Computed values

Formula, Space group, System, Functional, Remark, Result, expt.
Zn5Se2Te3, Cm, "neutral Te-on-Se antisite (site 1 of 2), 30-atom cell, from the pure elements", rSCAN, doubtful: it includes the strain energy of another functional's geometry, E_form 0.5 eV, -
rhombohedral Cu3InO2, "R-3m, no. 166", -, DFT-PBEsol, without LO-TO splitting, ω_max(Γ) 610 cm⁻¹, -
trigonal Mo3WSe2Te6, "P3m1, no. 156", "neutral Mo vacancy defect (site 1 of 3), 36-atom cell", rev-vdW-DF2, doubtful, total magnetic moment per cell 0.110 μB; maximum site-projected spin moment 0.010 μB, -
Pb4SnSe5, C2/m, "Au substituting for Pb (site 1 of 2), 1 in 12", DFT-PBEsol, -, a-axis length 7.414 Å; lattice constant b 4.275 Å; unit-cell edge length c 17.50 Å; average bond length at the dopant site (6 nearest neighbors) 2.909 Å; lattice volume change on a per-atom basis -1.461 %, -
zincblende aluminium nitride, -, "Cd replacing Al, 1 in 16", DFT-HSE06, -, calculated max. energy gap near EF 3.915 eV; calculated occupied-unoccupied gap 0.000 eV; total magnetic moment per cell 1 μB; maximum site-projected spin moment 0.134 μB, "undoped AlN (zinc blende, F-43m): band gap 5.34 eV (indirect)"
trigonal In4Al4Te2Se3S3, "P3m1, no. 156", -, PBE+D3(BJ)+SOC, -, mixing energy relative to In8Te2Se3S3 and Al8Te2Se3S3 in the P3m1 structure 21.80 meV/atom, -
trigonal ordered Cd0.5Hg0.5Se, "P3m1, no. 156", -, DFT-PBEsol, -, heat of formation -0.4 eV/atom, -
monoclinic SnZnHf4, "C2/m, no. 12", -, PET-OMat-S (machine-learned potential), -, Hill-averaged shear modulus GH 47.78 GPa; Young's modulus E in the Hill approximation 124.4 GPa, -
Ga6TeS5, -, two-dimensional crystal, HSE06@PBE, -, calculated energy band gap 3.0 eV, -
(111)-oriented antifluorite dipotassium monosulfide surface, -, 4.2 Å film, MACE-MPA-0 (machine-learned potential), -, surface energy σ 0.2 J m-2, -
CoCuSi2, Pmn21, "(100) surface, 5.1 Å film", DFT-PBEsol, -, E_vac − EF 4.6 eV, -
(110)-oriented B2 LiMg surface, "Pm-3m, no. 221", 4.8 Å film, PET-OMat-S (machine-learned potential), -, surface energy σ 0.6 J m-2, -